Simulation summary

## ScHo2SiSe2 [Immm]
DFT-r2SCAN results
calculated density: 6.79 g/cc
decomposition energy ΔEd (compound minus competing phases): 27 meV/atom
density of states at the Fermi energy: 0.29 per eV per atom

## V2MnO4 [Fd-3m]
DFT-r2SCAN results
calculated density: 4.83 g/cc
decomposition energy ΔEd (compound minus competing phases): -36 meV/atom
cohesive energy per atom: 5.90 eV per atom
expt.: density 4.76 g/cm³ (cubic spinel, pycnometry)

## Cd3Te2S [Cc]
r²SCAN+rVV10 results
calculated density: 5.57 g/cc
decomposition energy ΔEd (compound minus competing phases): 18 meV/atom
cohesive energy per atom: 2.60 eV per atom

## Fe3HoGe2 [Pnma]
DFT-r2SCAN results
calculated density: 8.54 g/cc
decomposition energy ΔEd (compound minus competing phases): 134 meV/atom
density of states at the Fermi energy: 0.34 per eV per atom

## Bi2Mg3 [Ia-3]
DFT-r2SCAN results
calculated density: 5.19 g/cc
decomposition energy ΔEd (compound minus competing phases): -92 meV/atom
cohesive energy per atom: 2.26 eV per atom
expt.: Bi2Mg3 (P-3m1): density 5.95 g/cm³

## SnNb2C MAX phase
DFT-r2SCAN results
calculated density: 8.26 g/cc
decomposition energy ΔEd (compound minus competing phases): -34 meV/atom
cohesive energy per atom: 6.40 eV per atom
density of states at the Fermi energy: 0.41 per eV per atom
expt.: density 8.4 g/cm³ (theoretical density from lattice parameters)

## quartz-type BPO4 [P3121]
r²SCAN+rVV10 results
calculated density: 3.11 g/cc
decomposition energy ΔEd (compound minus competing phases): 18 meV/atom
cohesive energy per atom: 6.04 eV per atom
expt.: density 3.069 g/cm³ (high-pressure trigonal, quartz form, X-ray density)

## beta-NaFeO2-type ZnGeN2, non-spin-polarized
DFT-r2SCAN results
calculated density: 6.07 g/cc
cohesive energy per atom: 4.07 eV per atom

## La5Sb3 [P63/mcm]
revTPSS results
calculated density: 6.78 g/cc
density of states at the Fermi energy: 1.12 per eV per atom

## MoAs2O7 [P21/c]
r²SCAN+D4 results
calculated density: 4.22 g/cc
decomposition energy ΔEd (compound minus competing phases): 4 meV/atom

## IrNi2V [P4/mmm]
DFT-PBEsol results
calculated density: 12.68 g/cc
decomposition energy ΔEd (compound minus competing phases): 20 meV/atom
density of states at the Fermi energy: 0.73 per eV per atom

## Y2Te4O11 [C2/c]
DFT-r2SCAN results
calculated density: 5.80 g/cc
decomposition energy ΔEd (compound minus competing phases): -12 meV/atom
cohesive energy per atom: 4.85 eV per atom

## AuCu4Th [F-43m]
DFT-r2SCAN results
calculated density: 12.11 g/cc
decomposition energy ΔEd (compound minus competing phases): -9 meV/atom
cohesive energy per atom: 4.46 eV per atom
density of states at the Fermi energy: 0.51 per eV per atom

## GaCoNa2O4 [R-3m]
r²SCAN+U results
calculated density: 5.09 g/cc
decomposition energy ΔEd (compound minus competing phases): 14 meV/atom

## TiHf44B90 [Cmmm]
DFT-r2SCAN results
calculated density: 11.08 g/cc
decomposition energy ΔEd (compound minus competing phases): 2 meV/atom
cohesive energy per atom: 7.30 eV per atom
density of states at the Fermi energy: 0.08 per eV per atom

## AlLu4N3 [P63/mmc]
DFT-r2SCAN results
calculated density: 10.10 g/cc
decomposition energy ΔEd (compound minus competing phases): 65 meV/atom
cohesive energy per atom: 6.01 eV per atom
density of states at the Fermi energy: 0.23 per eV per atom

## W7CuY16O48 [P1]
DFT-r2SCAN results
calculated density: 6.32 g/cc
decomposition energy ΔEd (compound minus competing phases): 56 meV/atom
cohesive energy per atom: 6.78 eV per atom

## TmCu2Si2 [I4/mmm]
DFT-r2SCAN results
calculated density: 7.70 g/cc
decomposition energy ΔEd (compound minus competing phases): -96 meV/atom
density of states at the Fermi energy: 0.21 per eV per atom

## PbRh2Gd2 [Immm]
r²SCAN+rVV10 results
calculated density: 11.10 g/cc
decomposition energy ΔEd (compound minus competing phases): 41 meV/atom
cohesive energy per atom: 5.37 eV per atom
density of states at the Fermi energy: 0.71 per eV per atom

## GaSc3O6 [R-3]
DFT-r2SCAN results
calculated density: 4.39 g/cc
decomposition energy ΔEd (compound minus competing phases): 11 meV/atom
cohesive energy per atom: 6.58 eV per atom

## LaTa2Ge2 [I4/mmm]
r²SCAN+rVV10 results
calculated density: 10.46 g/cc
decomposition energy ΔEd (compound minus competing phases): 26 meV/atom
cohesive energy per atom: 6.41 eV per atom
density of states at the Fermi energy: 0.32 per eV per atom

## ZrN [P63/mmc]
DFT-PBEsol results
calculated density: 7.41 g/cc
density of states at the Fermi energy: 0.13 per eV per atom
expt.: ZrN (fcc, Fm-3m): density 7.09 g/cm³

## TiMgLa2O6 [P21/c]
DFT-r2SCAN results
calculated density: 6.06 g/cc
decomposition energy ΔEd (compound minus competing phases): -29 meV/atom
cohesive energy per atom: 6.70 eV per atom

## Cu2PbO2 [C2/c]
r²SCAN+rVV10 results
calculated density: 8.28 g/cc
decomposition energy ΔEd (compound minus competing phases): 18 meV/atom
cohesive energy per atom: 4.20 eV per atom

## ordered Hf0.5Zr0.5O2 [P21/c]
DFT-r2SCAN results
calculated density: 7.27 g/cc
decomposition energy ΔEd (compound minus competing phases): 52 meV/atom
cohesive energy per atom: 7.62 eV per atom

## Ag3La12TlGe4S28 [P3]
r²SCANh results
calculated density: 4.97 g/cc
decomposition energy ΔEd (compound minus competing phases): 36 meV/atom

## Co2Hf3Si3 [Cmcm]
DFT-r2SCAN results
calculated density: 10.20 g/cc
decomposition energy ΔEd (compound minus competing phases): 11 meV/atom
cohesive energy per atom: 6.13 eV per atom
density of states at the Fermi energy: 0.50 per eV per atom

## In7GaSe20 [Cm]
r²SCAN+rVV10 results
calculated density: 5.32 g/cc
decomposition energy ΔEd (compound minus competing phases): 50 meV/atom
cohesive energy per atom: 3.14 eV per atom

## TaLaBa2O6 [C2/m]
DFT-r2SCAN results
calculated density: 7.08 g/cc
decomposition energy ΔEd (compound minus competing phases): -31 meV/atom
cohesive energy per atom: 6.68 eV per atom

## SnK2S2 [P21/c]
r²SCAN+rVV10 results
calculated density: 2.83 g/cc
decomposition energy ΔEd (compound minus competing phases): 60 meV/atom
cohesive energy per atom: 3.37 eV per atom

## MgNi3Rh3P4 [P-6m2]
DFT-r2SCAN results
calculated density: 7.49 g/cc
decomposition energy ΔEd (compound minus competing phases): 34 meV/atom
cohesive energy per atom: 4.83 eV per atom
density of states at the Fermi energy: 0.39 per eV per atom

## GaPt3Na2 [R-3m]
DFT-r2SCAN results
calculated density: 11.18 g/cc
decomposition energy ΔEd (compound minus competing phases): -63 meV/atom
cohesive energy per atom: 4.24 eV per atom
density of states at the Fermi energy: 0.34 per eV per atom